La3AsS2 (Immm, #71) by r2SCAN+rVV10 => real part of the dielectric constant at a wavelength of 633 nm 2.2, optical dielectric constant (imaginary part, 633 nm) 1.5
ZnInGa2 (P4/mmm) by r2SCAN meta-GGA => formation energy 0.12 eV/atom
Mn4Pt15Ga (P4/mmm, #123) by r2SCAN meta-GGA => volume per atom 14.9 Å3/atom
Ca2CrTiO6 (P2_1/c, #14) by r2SCAN+U => avg. Bader vol. (Ca) 11.1 Å³, avg. Bader vol. (Cr) 6.7 Å³, avg. Bader vol. (Ti) 6.7 Å³, avg. Bader vol. (O) 12.1 Å³
Bi2MnTe4 (R-3m, #166) by r2SCAN+rVV10 shifted to the HSE06 gap => static refractive index n(0) 4.41, clamped-ion dielectric permittivity ε(∞) 19.4, index of refraction n for 589 nm light 6.34, Δn (long-wavelength limit) 0.050, optical anisotropy Δn (589 nm) 0.702, direct absorption edge (α = 1 μm⁻¹) 1.36 eV
BaNiPaS3 (Cmcm, #63) by r2SCAN meta-GGA => electron effective mass 1.60 m₀
Sc4RhPt2 (R-3m, #166) by r2SCAN meta-GGA => L* value 75, CIELAB a* -3, CIE 1976 b* coordinate 15, CIELAB chroma 15
KSmS2 (R-3m, #166) by r2SCAN+rVV10 shifted to the HSE06 gap => RI at 589 nm (polarization ⊥ c) 2.31, refractive index nc at 589 nm 2.17